Simulation summary

r²SCAN predicts that GeClF in #198 has a calculated band gap of 4.07 eV. HSE predicts that KNbSi2O7 in #100 has a calculated band gap of 5.27 eV. HSE gives ZnGeN2 in Pca21 a calculated band gap of 3.09 eV. In experiments on ZnGeN2 (orthorhombic, Pna21), the band gap is 3.3 eV (direct). r²SCAN gives RuBe3 in I4mm a calculated band gap of 0.00 eV. HSE predicts that Cs4Zn2SnGeTe8 in F222 has a calculated band gap of 1.66 eV. HSE gives LaTaO4 in Pna21 a calculated band gap of 4.91 eV. HSE gives GaAsO4 in #109 a calculated band gap of 2.38 eV. HSE gives ZnIn2SnP4 in #121 a calculated band gap of 1.46 eV. r²SCAN predicts that Zr2CI2 in #164 has a calculated band gap of 0.00 eV. r²SCAN gives Rh5Si3 in #55 a calculated band gap of 0.00 eV. r2SCAN+U gives BeNiO2 in P3m1 a calculated band gap of 3.47 eV. HSE predicts that Sr2Te7O16 in #143 has a calculated band gap of 4.48 eV.